Task: estimate the r2SCAN result for tetragonal AuRhIn2 (space group P4/mmm).
Answer: heat of formation -0.26 eV per atom

Q: What does r2SCAN give for trigonal In3Al3P2Sb4 (space group P3m1)?
A: The heat of formation is -0.27 eV per atom.

Task: estimate the OFR2 result for monoclinic TiPtSSe3 (space group Pm) (remark: doubtful: it includes the strain energy of another functional's geometry).
Answer: heat of formation -0.83 eV per atom

Task: estimate the HSE06 result for BaNaMg2In2 (space group P-3m1).
Answer: heat of formation -0.23 eV per atom

Task: estimate the LDA result for cubic Zr3Te (space group Pm-3n) (remark: doubtful: it includes the strain energy of another functional's geometry).
Answer: heat of formation -0.43 eV per atom

Q: What does AM05 give for orthorhombic Mg3Rh2Au (space group Cmmm)?
A: The heat of formation is -0.48 eV per atom.

Task: estimate the r2SCAN result for rhombohedral PbGe9 (space group R3m).
Answer: heat of formation 0.09 eV per atom

Q: What does optPBE-vdW give for monoclinic InAl2Ga2PAs4 (space group Cm) (remark: doubtful: it includes the strain energy of another functional's geometry)?
A: The heat of formation is -0.40 eV per atom.

Q: What does PBEsol give for monoclinic Hg3NCl3 (space group Pm)?
A: The heat of formation is -0.16 eV per atom.

Task: estimate the vdW-DF3-opt1 result for tetragonal ZrAgGa2 (space group P4/mmm).
Answer: heat of formation -0.42 eV per atom

Task: estimate the HSE06 result for trigonal CsNaMg2Sb2 (space group P-3m1).
Answer: heat of formation -0.60 eV per atom

Task: estimate the PET-OMAD-S (machine-learned potential) result for tetragonal TiGa (space group P4/mmm).
Answer: heat of formation -0.13 eV per atom

Q: What does MS0 give for tetragonal NaGaPbO4 (space group I-4)?
A: The heat of formation is -1.44 eV per atom.

Q: What does HSE06 give for Li2BaSrSb2 (space group P-3m1)?
A: The heat of formation is -1.10 eV per atom.

Task: estimate the LDA result for rhombohedral BaAl2As2 (space group R-3m) (remark: doubtful: it includes the strain energy of another functional's geometry).
Answer: heat of formation -0.65 eV per atom

Q: What does HSE06 give for tetragonal HfIr2B2 (space group I4/mmm)?
A: The heat of formation is -0.80 eV per atom.

Task: estimate the PET-OMat-S (machine-learned potential) result for monoclinic Ga3AlSeTe2S3 (space group Cm).
Answer: heat of formation -0.57 eV per atom

Q: What does GAM give for BaSrCaF6 (space group Imm2) (remark: doubtful: it includes the strain energy of another functional's geometry)?
A: The heat of formation is -3.86 eV per atom.

Q: What does HSE06 give for monoclinic Y2ScPt6Pd3 (space group C2/m)?
A: The heat of formation is -1.13 eV per atom.

Task: estimate the PBEsol result for trigonal Ta2TiMoP4 (space group P3m1).
Answer: heat of formation -0.99 eV per atom

Q: What does WC give for cubic Rb3GaH6 (space group Fm-3m)?
A: The heat of formation is -0.09 eV per atom.

Q: What does PET-OMat-S (machine-learned potential) give for tetragonal Mn3Co4Pb (space group I4/mmm)?
A: The heat of formation is 0.12 eV per atom.

Task: estimate the r2SCAN+D3(BJ) result for orthorhombic Au2SiS3 (space group Cmc2_1).
Answer: heat of formation -0.41 eV per atom

Task: estimate the SevenNet-0 (machine-learned potential) result for tetragonal CuCd2GaTe4 (space group I-42m).
Answer: heat of formation -0.38 eV per atom